When Y2VPt9 (P4/mmm) is calculated with DFT-r2SCAN, the slope of ln(magnetic moment) vs. ln(volume) is 2.45 and the bulk modulus under hydrostatic loading is 203 GPa.

We ran DFT-HSE06 on Ga2Te2IBr (Cm) and found that its calculated band gap Eg is 1.7 eV.

When CaNi4Si2 (I4/mcm) is calculated with DFT-r2SCAN, the closest Ni–Ni contact distance is 2.33 angstrom, the minimum nickel–silicon bond distance d_min is 2.38 angstrom and the minimum calcium–nickel bond distance d_min is 2.84 angstrom.

We ran DFT-r2SCAN on YbNiGa4 (Cmcm) and found that its imaginary part of the dielectric constant due to interband transitions at 3 eV is 16 and its imaginary part of the dielectric constant due to interband transitions at 5 eV is 6.8.

We ran DFT-r2SCAN on Na3Si3N5 (P-1) and found that its mean Bader atomic volume of sodium is 8.5 Å^3, its mean Bader atomic volume of silicon is 3.5 Å^3 and its mean Bader atomic volume of nitrogen is 18.9 Å^3.

When Tl2Au2UTe4 (C2/m) is calculated with r2SCAN+rVV10, the maximum spin moment within an atomic sphere is 2.23 μ_B.

When recoil-free γ-ray resonance absorption by tin-119 in full-Heusler Ru2MnSn is calculated with DFT-r2SCAN, the Sn isomer shift δ (vs. CaSnO3 or SnO2) is 1.25 mm/s, the tin quadrupole splitting Δ is -0.06 mm/s, the tin electric field gradient (Vzz) is 0.72 ×10²¹ V/m² and the EFG asymmetry (Sn) is 0.00.

When LaYFe10 (Pmmm) is calculated with DFT-r2SCAN, the local magnetic moment on La is -0.37 μ_B and the local magnetic moment on Y is -0.37 μ_B.

When CaCo6Ga12 (R-3m) is calculated with DFT-r2SCAN, the E_f is -0.1 eV per atom.

We ran r2SCAN+rVV10 on YScSb (I4/mmm) and found that its yttrium electric field gradient (Vzz) is -3.57 ×10²¹ V/m², its EFG asymmetry (Y) is 0.00, its scandium electric field gradient (Vzz) is -2.28 ×10²¹ V/m², its EFG asymmetry (Sc) is 0.09, its abs(CQ) for Sc is 12.1 MHz and its highest nuclear quadrupole resonance frequency of scandium is 2.59 MHz.

When Ba2BiSb2 (Immm) is calculated with r2SCAN+rVV10, the G-modulus is 19.3 GPa, the Young modulus is 49.8 GPa, the Poisson ratio is 0.29, the crystal density is 6.60 g/cm³, the bulk modulus under hydrostatic loading is 39.7 GPa and the universal anisotropy is 0.67.

We ran r2SCAN+rVV10 on La3NTe3 (P21/c) and found that its E_f is -1.9 eV per atom.